r2SCAN predicts that Sr5Ge2As (I4/mcm) has an electrons per atom (filled shells, As 4p) of 4.9 and a band centre from the valence band top (filled shells, As 4p) of -2.13 eV.
r2SCAN gives Fr2YbAgF6 (Fm-3m) an electrons per atom (filled shells, Ag 4d) of 9.9, a band centre from the valence band top (filled shells, Ag 4d) of -0.80 eV, an electrons per atom (filled shells, Yb 5d) of 1.1, a band centre from the valence band top (filled shells, Yb 5d) of -4.39 eV, an electrons per atom (filled shells, Yb 4f) of 13 and a band centre from the valence band top (filled shells, Yb 4f) of -1.46 eV.
r2SCAN+rVV10 predicts that K₈Br₄Cl₃ (#12) has an electrons per atom (filled shells, K 3p) of 5.9, a band centre from the valence band top (filled shells, K 3p) of -15.57 eV, an electrons per atom (filled shells, Br 4p) of 5.8, a band centre from the valence band top (filled shells, Br 4p) of -4.69 eV, an electrons per atom (filled shells, Cl 3p) of 5.8 and a band centre from the valence band top (filled shells, Cl 3p) of -4.96 eV.
r2SCAN+rVV10 gives O₂RhF₅ (#12) an electrons per atom (filled shells, Rh 4d) of 6.5, a band centre from the Fermi level (filled shells, Rh 4d) of -4.23 eV, an electrons per atom (filled shells, O 2p) of 3.5, a band centre from the Fermi level (filled shells, O 2p) of -5.79 eV, an electrons per atom (filled shells, F 2p) of 5.5 and a band centre from the Fermi level (filled shells, F 2p) of -3.53 eV.
r2SCAN+rVV10 gives LiCeEuSe3 (Cmcm) an electrons per atom (filled shells, Ce 5d) of 1.8, an electrons per atom (filled shells, Ce 4f) of 1.3, a band centre from the valence band top (filled shells, Ce 4f) of -0.52 eV, an electrons per atom (filled shells, Eu 5d) of 1.3, an electrons per atom (filled shells, Eu 4f) of 6.9 and a band centre from the valence band top (filled shells, Eu 4f) of -0.06 eV.
r2SCAN+rVV10 gives Ga₂YbSe₄ (#66) an electrons per atom (filled shells, Yb 4f) of 13.9.
r2SCAN+rVV10 predicts that RuLa₂C (#71) has an electrons per atom (filled shells, C 2p) of 3.1 and a band centre from the Fermi level (filled shells, C 2p) of -3.30 eV.
r2SCAN gives BiU2O2 (I4/mmm) an electrons per atom (filled shells, Bi 6s) of 1.6, a band centre from the Fermi level (filled shells, Bi 6s) of -10.79 eV, an electrons per atom (filled shells, Bi 6p) of 3.5, a band centre from the Fermi level (filled shells, Bi 6p) of -2.25 eV, an electrons per atom (filled shells, U 6d) of 1.7 and a band centre from the Fermi level (filled shells, U 6d) of -4.64 eV.
r2SCAN+rVV10 gives NpSr₂K₃Se₆ (#12) an electrons per atom (filled shells, K 3p) of 6.0, a band centre from the valence band top (filled shells, K 3p) of -13.03 eV, an electrons per atom (filled shells, Np 6d) of 2.5, an electrons per atom (filled shells, Np 5f) of 3.9, a band centre from the valence band top (filled shells, Np 5f) of -0.85 eV and an electrons per atom (filled shells, Se 4p) of 5.0.
r2SCAN gives Pt₃Ni (#25) an electrons per atom (filled shells, Ni 3d) of 8.7, a band centre from the Fermi level (filled shells, Ni 3d) of -2.13 eV, an electrons per atom (filled shells, Pt 5d) of 9.0 and a band centre from the Fermi level (filled shells, Pt 5d) of -3.50 eV.
r2SCAN gives ordered K₀.₅Na₀.₅O₂ (#13) an electrons per atom (filled shells, K 3p) of 6.0, a band centre from the valence band top (filled shells, K 3p) of -12.97 eV, an electrons per atom (filled shells, O 2p) of 4.2 and a band centre from the valence band top (filled shells, O 2p) of -4.38 eV.
r2SCAN predicts that NpLaNa₂S₄ (#10) has an electrons per atom (filled shells, S 3p) of 4.8 and a band centre from the valence band top (filled shells, S 3p) of -3.16 eV.
r2SCAN predicts that Cd₂AgCe (#225) has an electrons per atom (filled shells, Cd 4d) of 9.9 and a band centre from the Fermi level (filled shells, Cd 4d) of -8.99 eV.
r2SCAN predicts that CdEuP₂O₇ (#2) has an electrons per atom (filled shells, Eu 4f) of 6.9.
r2SCAN+rVV10 predicts that TaBa₂O₄ (#12) has an electrons per atom (filled shells, Ba 5p) of 5.9, a band centre from the Fermi level (filled shells, Ba 5p) of -14.80 eV, an electrons per atom (filled shells, Ta 5d) of 2.5, a band centre from the Fermi level (filled shells, Ta 5d) of -7.05 eV, an electrons per atom (filled shells, O 2p) of 5.0 and a band centre from the Fermi level (filled shells, O 2p) of -5.73 eV.
r2SCAN gives Ba₅Ge₂As (#140) an electrons per atom (filled shells, As 4s) of 1.8, a band centre from the valence band top (filled shells, As 4s) of -9.98 eV, an electrons per atom (filled shells, As 4p) of 4.9 and a band centre from the valence band top (filled shells, As 4p) of -2.02 eV.